First-principles data

| compound | space group | system | theory | remark | result |
|---|---|---|---|---|---|
| Lu-substituted wurtzite Al₀.₇₅Sc₀.₂₅N (2.08% cation-site substitution) | - | σ = 0, single SQS configuration, Al₃₅Sc₁₂LuN₄₈ | r²SCAN+rVV10 | - | density ρ 3.559 g/cm³; effective polar phonon frequency (⊥ c) 622 1/cm; effective frequency of polar phonons polarized along c 513 1/cm |
| gaseous MoO(Si(OSiH3)3)Cl3 | - | - | ωB97X-D3(BJ) | a species has a lower, rearranged form | electric dipole magnitude 1.27 D |
| the reaction Mo(OH)* → MoO* + H* on Mo(110) | - | - | RPBE//rev-vdW-DF2 | - | activation energy (Ea) relative to the adsorbed reactant state 0.81 eV |
| hydroxylated β-Ga2O3(010), with 5.8 terminal OH and 5.8 bridging OH per nm² | - | reaction O-H* + Sn(tBu)(NMe2)3 → O-Sn(tBu)(NMe2)2* + HNMe2 (first ligand exchange), 1.37 nm² cell | RPBE//r²SCAN+rVV10 | not checked against measurements | precursor-state adsorption energy before reaction (negative = bound) 0.39 eV; energy of reaction from isolated reactants to isolated products, at the best site identified 0.34 eV |
| slab model of the orthorhombic Pca21 HfO₂ (011) surface (free-standing, 8 cation layers) | - | substitutions of 2 N for 3 O on both sides, 1 per 37 Å² cell on each, polar c-axis | r²SCAN+rVV10 | not checked against measurements | average Bader charge per cation in cation layer 1 from the P+ surface 2.44 e; average Bader charge per cation in cation layer 2 from the P+ surface 2.58 e; average Bader charge per cation in cation layer 3 from the P+ surface 2.63 e; average Bader charge per cation in cation layer 4 from the P+ surface 2.66 e; average Bader charge per cation in cation layer 5 from the P+ surface 2.66 e; average Bader charge per cation in cation layer 6 from the P+ surface 2.60 e |
| Σ41 (910)[001] symmetric tilt grain boundary in fcc Al | - | - | PBEsol | not checked against measurements; the work of separation may be too high; may not be converged; may depend on the cell's size | separation energy 1.81 J/m2 |
| gaseous CuClBr | - | name: bromochlorocopper | ωB97M-V without VV10//ωB97X-D3(BJ) | - | permanent dipole moment (PDM) 0.75 D |
| an interstitial N2 molecule in amorphous InGaZnO4 (cooled at 3 K/ps) | - | Fermi level at the conduction band minimum, against N2 gas | HSE06 | a learned potential made the glass; not checked against measurements; without dispersion | site-to-site standard deviation of the formation energy E_f in the 0 charge state (sites beside voids) 0.25 eV |
| gas-phase dissociation TiCl(OMe)⁻ → TiCl + OCH3⁻ | - | - | ωB97M-V//ωB97X-D3(BJ) | not checked against measurements | dissociation energy at 0 K 4.23 eV |
| wurtzite ZnO | P63mc | Cu on Zn's site next to Si on Zn's site, charge +1, atom: Si with 4 O at 1.63 to 1.67 Å, part of the defect | r²SCAN ΔSCF | such values missed their lab check; the frozen core may make Si's shifts 10 to 20% too large | Si 2p binding energy minus that of silicon substituting for zinc in charge state +2 -0.57 eV; initial-state component of the Si 2p XPS chemical shift, referenced to silicon substituting for zinc in the +2 charge state -0.57 eV; core-hole screening contribution to the Si 2p binding-energy shift with respect to substitutional Si_Zn with charge +2 0.00 eV |
| amorphous In-Ga-O with In:Ga = 3:1 | - | O atom (of a hydroxyl; neighbours In at 2.18 Å (which has 5 O), In at 2.25 Å (5 O), In at 2.29 Å (6 O); H at 1.007 Å; 1.01 Å from the defect) at interstitial H (charge +1; as a hydroxyl; nearest metals In at 2.5 Å, In at 2.7 Å, In at 2.7 Å, Ga at 2.8 Å and Ga at 2.9 Å) | HSE06 ΔSCF on r²SCAN geometries | a learned potential made the glass; includes a lasting rearrangement of the glass; without the cell's charged background, about 0.2 eV higher per unit of positive charge | ΔBE(O 1s) relative to the O mean in the defect-free film 1.75 eV |
| WF₆/α-quartz SiO₂(0001) (bare, Si–O–Si-terminated) | - | molecular adsorbate, areal density 0.70 nm⁻² | r²SCAN+rVV10 | - | net Bader charge of the adsorbate -0.01 e; ΔE_vac on adsorption -0.01 eV |